Relaxed structures from a DFT study of HfCp2Cl2 adsorbed on amorphous Si2N2O with 1.7 NH2, 3.4 OH and 3.4 NH per nm²

They can include metastable forms and reference structures, such as a clean host or a free molecule. Learned potentials proposed many of the starting structures, and made any amorphous part.

A slab (C10Cl2H34HfN38O18Si35), relaxed in r2SCAN+rVV10 with the first 43 atoms held:
138
Lattice="10.922 0 0 0.0679 10.7905 0 0 0 33" pbc="T T F"
H 0.708 9.594 5
H 10.115 7.177 5.79
N 0.896 10.101 5.853
H 7.609 5.787 5.981
H 4.85 7.588 6.139
H 3.106 3.447 6.18
H 0.412 4.178 6.151
H 6.426 8.573 6.28
H 3.903 5.499 6.486
H 7.761 3.693 6.649
O 9.733 1.228 6.785
H 4.053 0.94 6.923
N 7.094 8.241 6.956
Si 10.594 10.637 6.956
N 2.712 3.195 7.079
Si 4.576 6.609 7.206
Si 7.427 6.565 7.23
Si 10.137 7.73 7.165
N 9.49 9.339 7.226
N 7.232 0.273 7.261
Si 1.631 9.395 7.302
H 3.095 9.39 7.338
N 7.762 3.068 7.436
Si 1.142 3.917 7.402
H 6.286 0.528 7.525
Si 8.35 1.5 7.583
N 0.922 7.84 7.628
Si 3.59 1.934 7.909
Si 7.85 9.495 7.861
N 6.018 6.035 8.082
N 8.939 6.819 8.06
N 0.775 10.541 8.269
N 3.588 7.161 8.469
O 0.424 2.97 8.571
N 1.164 5.246 8.554
Si 1.85 6.815 8.665
O 4.874 2.335 8.835
O 2.588 1.441 9.069
Si 8.107 3.356 9.133
N 8.503 1.684 9.304
N 9.365 4.446 9.44
Si 9.002 6.091 9.548
Si 0.161 4.258 9.594
Si 1.458 0.44 9.609
N 7.649 9.663 9.613
Si 6.163 5.467 9.729
N 6.686 3.829 9.954
Si 3.833 7.176 10.188
Si 7.764 0.541 10.259
Si 5.564 2.569 10.291
O 10.337 6.611 10.288
N 2.103 7.255 10.347
O 2.451 10.035 10.274
N 7.523 6.313 10.384
O 4.797 5.892 10.499
N 0.432 1.04 10.887
N 6.265 1.115 10.981
O 4.387 8.373 11.144
Si 1.806 8.779 11.068
N 0.136 9.109 11.075
O 4.583 3.364 11.29
N 0.42 4.02 11.321
Si 7.957 9.215 11.321
Si 10.423 7.641 11.55
N 8.797 10.731 11.538
Si 10.465 10.614 11.684
Si 0.826 2.418 11.87
Si 8.008 6.419 12.024
N 8.825 7.921 11.97
N 2.445 2.233 12.334
N 6.63 9.337 12.42
Si 5.917 0.18 12.46
Si 3.681 3.372 12.602
Si 10.738 5.07 12.709
N 8.98 5.157 12.745
N 0.359 6.739 12.701
N 2.308 8.668 12.723
Si 3.981 8.976 12.66
N 4.303 10.682 12.768
O 3.191 4.824 13.112
O 10.881 2.143 13.255
N 6.868 6.457 13.275
O 10.719 10.463 13.312
Si 3.235 1.133 13.426
O 6.589 0.982 13.733
O 6.743 3.717 13.717
Si 6.45 8.091 13.7
Si 1.367 7.665 13.776
N 4.37 2.419 13.882
Si 7.673 5.036 13.946
N 4.774 8.2 13.951
N 0.614 4.558 14.142
Si 0.315 0.88 14.231
H 4.256 7.414 14.34
Si 6.032 2.39 14.35
N 1.997 0.699 14.523
Si 2.246 4.998 14.461
H 10.773 9.073 14.545
H 0.309 3.697 14.566
N 2.337 6.669 14.798
O 0.501 8.46 14.912
O 7.375 8.387 15.014
H 2.209 0.044 15.269
H 3.329 3.366 15.476
H 7.276 9.208 15.512
N 8.073 5.135 15.582
H 9.543 0.866 15.698
O 10.499 0.972 15.667
O 2.819 4.153 15.726
H 4.936 10.608 15.745
H 2.047 6.85 15.755
H 8.691 5.872 15.887
N 6.408 2.378 16.004
H 8.21 4.281 16.102
H 3.428 8.472 16.151
H 6.52 1.524 16.533
H 5.368 6.859 16.476
H 6.191 3.167 16.593
C 4.29 10.458 16.598
C 3.496 9.314 16.818
C 5.518 6.988 17.537
Cl 7.286 10.3 17.644
C 4.048 0.545 17.7
H 7.684 7.435 17.651
H 4.538 1.495 17.839
C 2.836 9.477 18.067
C 6.753 7.265 18.165
H 3.492 6.636 18.396
H 2.14 8.785 18.515
Hf 5.264 9.252 18.541
C 4.533 6.872 18.551
C 3.207 10.735 18.591
H 2.823 0.352 19.538
C 6.532 7.356 19.554
C 5.157 7.106 19.795
H 7.267 7.607 20.303
Cl 5.416 10.174 20.739
H 4.672 7.121 20.759

A slab (C10Cl2H34HfN38O18Si35), relaxed in r2SCAN+rVV10 with the first 43 atoms held:
138
Lattice="10.922 0 0 0.0679 10.7905 0 0 0 33" pbc="T T F"
H 0.708 9.594 5
H 10.115 7.177 5.79
N 0.896 10.101 5.853
H 7.609 5.787 5.981
H 4.85 7.588 6.139
H 3.106 3.447 6.18
H 0.412 4.178 6.151
H 6.426 8.573 6.28
H 3.903 5.499 6.486
H 7.761 3.693 6.649
O 9.733 1.228 6.785
H 4.053 0.94 6.923
N 7.094 8.241 6.956
Si 10.594 10.637 6.956
N 2.712 3.195 7.079
Si 4.576 6.609 7.206
Si 7.427 6.565 7.23
Si 10.137 7.73 7.165
N 9.49 9.339 7.226
N 7.232 0.273 7.261
Si 1.631 9.395 7.302
H 3.095 9.39 7.338
N 7.762 3.068 7.436
Si 1.142 3.917 7.402
H 6.286 0.528 7.525
Si 8.35 1.5 7.583
N 0.922 7.84 7.628
Si 3.59 1.934 7.909
Si 7.85 9.495 7.861
N 6.018 6.035 8.082
N 8.939 6.819 8.06
N 0.775 10.541 8.269
N 3.588 7.161 8.469
O 0.424 2.97 8.571
N 1.164 5.246 8.554
Si 1.85 6.815 8.665
O 4.874 2.335 8.835
O 2.588 1.441 9.069
Si 8.107 3.356 9.133
N 8.503 1.684 9.304
N 9.365 4.446 9.44
Si 9.002 6.091 9.548
Si 0.161 4.258 9.594
Si 1.457 0.441 9.608
N 7.652 9.66 9.615
Si 6.16 5.465 9.727
N 6.686 3.828 9.954
Si 3.834 7.179 10.188
Si 7.766 0.538 10.258
Si 5.568 2.564 10.289
O 10.334 6.603 10.299
N 2.102 7.256 10.348
O 2.446 10.036 10.273
N 7.522 6.307 10.381
O 4.795 5.893 10.498
N 0.427 1.042 10.882
N 6.266 1.111 10.972
O 4.388 8.38 11.137
Si 1.802 8.78 11.068
N 0.131 9.106 11.071
O 4.595 3.363 11.293
N 0.417 4.021 11.325
Si 7.955 9.216 11.329
N 8.8 10.732 11.54
Si 10.415 7.643 11.556
Si 10.467 10.614 11.68
Si 0.827 2.416 11.866
Si 7.989 6.409 12.023
N 8.814 7.912 11.972
N 2.447 2.223 12.321
N 6.636 9.351 12.433
Si 5.926 0.197 12.469
Si 3.675 3.37 12.592
Si 10.736 5.077 12.709
N 0.354 6.749 12.714
N 2.308 8.684 12.72
Si 3.986 8.982 12.657
N 8.974 5.156 12.762
N 4.311 10.69 12.774
O 3.16 4.814 13.089
O 10.891 2.147 13.26
N 6.841 6.443 13.262
O 10.744 10.465 13.304
Si 3.243 1.138 13.427
O 6.602 1.048 13.701
Si 6.451 8.095 13.7
Si 1.375 7.676 13.78
N 4.362 2.437 13.883
N 4.778 8.202 13.939
O 6.752 3.776 13.992
Si 7.712 5.091 14.002
Si 0.329 0.88 14.231
N 0.589 4.576 14.158
Si 6.003 2.385 14.421
H 4.281 7.419 14.358
N 2.009 0.72 14.537
H 0.331 3.672 14.521
Si 2.236 5.002 14.45
H 10.806 9.1 14.569
N 2.354 6.667 14.762
O 0.532 8.481 14.933
O 7.381 8.484 14.99
H 2.239 0.126 15.324
H 3.373 3.39 15.426
H 7.771 7.709 15.422
N 8.352 5.439 15.538
H 9.359 5.486 15.622
H 9.538 0.89 15.655
O 10.498 0.95 15.663
O 2.786 4.117 15.697
H 2.319 6.919 15.742
H 3.437 9.121 15.78
N 6.246 2.199 16.095
H 7.925 5.09 16.383
H 5.962 1.331 16.529
H 5.98 9.381 16.499
H 6.038 2.975 16.708
C 3.768 9.553 16.712
Cl 5.226 6.507 17.06
C 5.132 9.699 17.089
H 1.121 7.641 17.524
H 2.564 5.358 17.62
H 1.885 10.092 17.765
C 2.964 10.05 17.761
C 2.433 6.071 18.422
C 1.699 7.277 18.364
C 5.16 10.255 18.38
Hf 4.077 7.975 18.601
C 3.822 10.454 18.812
H 6.043 10.441 18.971
C 1.817 7.918 19.63
C 3.027 5.981 19.7
H 3.449 0.068 19.765
H 1.354 8.85 19.915
H 3.693 5.201 20.035
Cl 5.679 7.902 20.379
C 2.628 7.112 20.452
H 2.933 7.339 21.461
